MgZnSiO4 [No. 10]; DFT-PBEsol; average bond length from Mg to its 7 closest atoms 2.177 angstrom